Computed values

## am-Ga2O3, Ga atom (with a share of the trapped electrons; neighbours O at 1.88, 1.90 and 1.91 Å; nearest metal Ga at 2.49 Å; 3.48 Å from the defect) at interstitial H (charge -1; as a hydroxyl; nearest metals Ga at 2.6 Å, Ga at 2.6 Å, Ga at 2.8 Å, Ga at 2.8 Å and Ga at 2.9 Å)
HSE06 ΔSCF on r2SCAN geometries results
remark: not checked against measurements; a learned potential made the glass; metals trap two of the electrons, and in HSE06 such forms are almost never as stable as charge +1; without the cell's charged background, about 0.2 eV higher per unit of positive charge
core-electron binding energy shift ΔCEBE of Ga 2p from the Ga mean in the defect-free film: -0.94 eV

## gas-phase reaction GeEtCl3 → GeCl3 + Et
r2SCAN-D4//PBE0-D3(BJ) results
bond dissociation enthalpy at 298 K: 287.0 kJ/mol

## AlMeCl2 adsorbed on Ru(0001), with a full layer of H in fcc hollows, not dissociated, surface concentration 0.99E14 cm-2
vdW-DF2 results
remark: not checked against measurements; counts from the monomer, though the vapour can be largely dimers
adsorption energy E_ads (negative = exothermic): -0.45 eV

## gaseous MoBr2(CO)3⁺, cation of: dibromotricarbonylmolybdenum
ωB97M-V//ωB97X-D3(BJ) results
spin multiplicity of the ground state: 2

## bare cobalt(0001), bis(cyclopentadienyl)cobalt adsorbed, at a gas pressure of 10 Pa, in a 0.84 nm² simulation cell
transition-state theory on optB88-vdW//r2SCAN+rVV10 results
remark: not checked against measurements; crowded by its periodic images; the adsorbed molecule has a nearly broken bond
log10 of the equilibrium fractional coverage of the molecular (non-dissociated) precursor state at 250 °C, ignoring its reactions: -0.5

## gallium nitride, Mo interstitial (Mo_i), N↑ − N↓ equivalent to 2 μB at q = +2 and 1 μB at q = +1
r²SCAN results
mass-weighted lattice relaxation ΔQ between the +2 and +1 charge states: 5.36 amu^½ Å
largest shift in atomic position between the relaxed +2 and +1 charge states: 0.45 Å

## SrAg4Sb2 (R-3m), r2SCAN structure
r2SCAN + spin-orbit coupling results
Sharvin conductance per unit area through the (0001) plane: 0.0963 ×10¹⁵ S/m²
Sharvin conductance per unit area through the (10-10) plane: 0.115 ×10¹⁵ S/m²
Sharvin conductance per unit area through the (11-20) plane: 0.114 ×10¹⁵ S/m²
Sharvin conductance per unit area through the (10-11) plane: 0.116 ×10¹⁵ S/m²

## amorphous SiO2 with 4.1 OH/nm², reaction O-H* + Hf(OtBu)4 → O-Hf(OtBu)3* + tBuOH (Hf(OtBu)4 = tetrakis(tert-butoxo)hafnium) at a full inhibitor layer of (dimethylamino)trimethylsilane (bound by SiMe3(NMe2) + H* → SiC3H9* + C2H7N; 2.8 per nm²), slab cell with a surface area of 1.45 nm²
rev-vdW-DF2//r2SCAN+rVV10 results
remark: not checked against measurements; one patch of a glass that a learned potential made; the slab has a lower form
overall reaction energy, separated reactants to separated products: 1.24 eV

## polar orthorhombic ZrO2 (space group 29) with cation-site Al at 6.25% and compensating O vacancies on 1.56% of the O sublattice, film orientation (111), biaxial strain +1%, alloy model: one Zr30Al2O63 SQS, domain state: single, tensor axes: 1 = long axis, 3 = P direction from the fluorite reference
DFT-LDA results
remark: not checked against measurements
e33: -1.49 C m⁻²
e31: -0.97 C m⁻²
e32: -1.87 C m⁻²
e15: -0.21 C m⁻²
e24: 1.22 C m⁻²

## H-terminated Si(001)-(2×1) apart from the reaction site, with one subsurface C atom directly below the reaction site, reaction SiH2Cl2(g) → SiH2Cl* + Cl* (dissociative adsorption) at the two atoms of one dimer (bare Si and bare Si), lateral cell area of 2.36 nm²
transition-state theory on r2SCAN+rVV10 results
remark: this method missed its lab check on barriers
log10 k_ads→TS (k in s⁻¹) at 800 °C: 11.7
log10 k_ads→TS (k in s⁻¹) at 1000 °C: 11.7

## CrB-type HfAl
GGA-PBEsol results
remark: not checked against measurements
λe-ph: 0.461
transport electron-phonon coupling constant λtr along a: 0.598
transport electron-phonon coupling constant λtr along b: 0.495
c-axis transport electron–phonon coupling constant: 0.480
logarithmic average phonon frequency ω_log: 12.6 meV

## W adatom (single) on W(110), top layer W_3Pd in composition
transition-state theory on r2SCAN+rVV10 results
remark: not checked against measurements; the added element's arrangement is assumed; the prefactor is assumed, and may be tenfold off
rate per path of the adatom exchange mechanism with a surface-layer atom at 25 °C: 4.8e-05 s⁻¹
rate per path of the adatom exchange mechanism with a surface-layer atom at 100 °C: 0.10 s⁻¹
rate per path of the adatom exchange mechanism with a surface-layer atom at 250 °C: 660 s⁻¹
rate per path of the adatom exchange mechanism with a surface-layer atom at 400 °C: 84000 s⁻¹

## Co-substituted Pbca ZrO2 (antipolar orthorhombic), Co/(all cations) = 9.38%, compensating O vacancy site fraction = 4.69%, zero stress, one Zr29Co3O61 special quasirandom structure (SQS)
r2SCAN+rVV10 results
remark: not checked against measurements
short lattice constant of the pseudocubic cell: 5.045 Å
intermediate pseudocubic lattice constant: 5.101 Å
largest of the three pseudocubic cell lengths: 5.202 Å

## titanium nitride (No. 225), Mo substitutional on Ti (MoTi)
RPBE on r2SCAN geometries results
remark: not checked against measurements
E_sol(Mo), μ_Mo = E_bulk(Mo), μ_Ti = E_bulk(Ti): 2.95 eV

## InGaZnO4 in a low-density amorphous state at 5.53 g/cm³, In atom (neighbours O at 2.13, 2.13, 2.17, 2.19, 2.24 and 2.25 Å; nearest metal Ga at 3.10 Å; 5.23 Å from the defect) at an O vacancy (charge +1; the missing O was bonded to 1 In, 1 Ga and 1 Zn; nearest metals In at 2.3 Å, Zn at 2.3 Å, Ga at 2.6 Å, Zn at 3.2 Å and Zn at 3.4 Å)
HSE06 on r2SCAN geometries results
remark: a learned potential made the glass; it may ionize in a larger cell
l = 0 component of the spin population in the atom's PAW augmentation sphere: 0.003 electrons
spin-up minus spin-down p occupancy of the atom's PAW sphere: 0.000 electrons
d-orbital spin population in the atom's PAW sphere: 0.000 electrons

## beta-silicon nitride, As substitutional on N (AsN), charge +1, spin 1/2, on the N site with 3 Si at a mean 1.73 Å, about C3h symmetry, nucleus: Si with 4 N at 1.72 to 1.74 Å, 3.98 Å from the atom with the most spin, mean of 6 alike
r2SCAN on HSE06 geometries results
remark: this charge is never the stable one; the isotropic part lacks core polarization
²⁹Si isotropic hyperfine coupling constant: -0.79 MHz
²⁹Si anisotropic HFCC A_aniso (A∥ = A_iso + 2A_aniso): -0.20 MHz

## Mg2Au (No. 62), r2SCAN-relaxed structure, b < a < c
r2SCAN + Boltzmann transport with a constant relaxation time results
remark: this method missed its lab check on Hall coefficients for a constant mean free path; a component's sign depends on the scattering that is assumed
ordinary low-field Hall coefficient RH for B ∥ a at 295 K (negative for electrons): 0.255 ×10⁻¹⁰ m³/C
ordinary RH (B ∥ b, B → 0, 295 K): 0.449 ×10⁻¹⁰ m³/C
ordinary Hall resistivity per unit field ρH/B at 295 K for weak B along c (negative for electron-like conduction): 1.08 ×10⁻¹⁰ m³/C
ordinary ⟨RH⟩ (295 K, B → 0, orientation average): 0.594 ×10⁻¹⁰ m³/C

## Ni2Si (Pnma), Pt on Ni's site, the 4c Ni site whose nearest neighbor is Si at 2.32 Å
r²SCAN results
relaxation volume in a 192-site supercell: 6.4 Å³
shortest defect–Si distance: 2.41 Å
off-centre displacement of the Pt defect atom from its site: 0.07 Å
Bader charge of the Pt defect atom: -1.13 e

## gaseous IrCl2(OH)⁻, doublet, anion of: dichloro(hydroxo)iridium
ωB97M-V//ωB97X-D3(BJ) results
E_elec(S = 3/2) − E_elec(S = 1/2): 0.39 eV

## gas-phase dissociative electron attachment e⁻ + InMe2(iBu) → InMe2 + iBu⁻
r2SCAN-D4//ωB97X-D3(BJ) results
remark: not checked against measurements
thermochemical threshold Eth(0 K): 2.37 eV

## atomic oxygen adsorbed on the aluminum-terminated (110) surface of Al3Ta, lowest-energy site at a coverage of 1.4 O/nm²
r2SCAN+rVV10 on rescaled rev-vdW-DF2 geometries results
remark: the same calculation in rev-vdW-DF2 missed its lab check on pure metals
adsorption energy of O relative to H2O(g) − H2(g) (negative = exothermic): -1.66 eV

## amorphous In-Ga-Zn oxide (In:Ga:Zn = 1:1:2), O atom (bonded to 1 In and 3 Zn; to 4 Zn without the defect; 2.20 Å from the defect) at an O vacancy (charge +2; the missing O was bonded to 2 In and 2 Zn; nearest metals Zn at 2.1 Å, In at 2.1 Å, In at 2.5 Å, Zn at 2.7 Å and Zn at 3.3 Å)
LAK on r2SCAN geometries results
remark: such values missed their lab check; a learned potential made the glass
¹⁷O quadrupole coupling constant (C_Q): 3.76 MHz

## zinc blende Al0.75Sc0.25N with Lu on 8.33% of the cation sites, stress-free, one quasi-random Al32Sc12Lu4N48 cell
DFT-LDA results
remark: not checked against measurements
a-axis length: 4.514 Å

## polar orthorhombic (Pca21) Hf0.5Zr0.5O2 with Mg on 3.12% of the cation sites and compensating vacancies on 1.56% of the O sites, (001) film at +3% biaxial strain, one quasi-random Zr16Hf15MgO63 cell, single domain, axis 1 the long one and 3 along the polarization as counted from fluorite
r2SCAN+rVV10 results
remark: not checked against measurements
elastic stiffness C11: 156 GPa
elastic stiffness C22: 338 GPa
elastic stiffness C33: 335 GPa
elastic stiffness C23: 97 GPa
elastic stiffness C13: 43 GPa
elastic stiffness C12: 26 GPa